Computed values

compound; system; theory; remark; result
silanol-terminated SiO₂(101) in the α-cristobalite structure, α_OH = 4.9 OH/nm² (single silanols only); reaction O-H* + SiH(NMe2)3 → O-SiH(NMe2)2* + HNMe2 (first ligand exchange), in-plane supercell area 1.63 nm²; ωB97M-V//r2SCAN+rVV10 with a CCSD(T) cluster correction; r2SCAN+rVV10 missed its lab check on barriers; "E_a (relative to the adsorbed state) 0.41 eV; ΔE_TS with reactants at infinite separation as reference -0.57 eV; reverse barrier from the adsorbed products 0.96 eV; overall reaction barrier, maximum energy rise from any state to a subsequent state, including product desorption 0.41 eV"
Si(100)-(2×1):H with one H on each dimer atom; etch step (*Si)2(*SiH)SiH + H2(g) → (*Si)(*SiH)SiH2 + *SiH (H2 breaking the Si-Si back bond), 1.18 nm² slab cell; RPBE//r2SCAN+rVV10; r2SCAN+rVV10 missed its lab check on barriers; "activation energy E_a, referenced to the adsorbed state 2.58 eV; saddle-point energy relative to the separated reactants 2.66 eV; reverse activation barrier, E_a,rev 1.85 eV; overall activation energy, taken as the largest climb from any state to a later one 2.66 eV"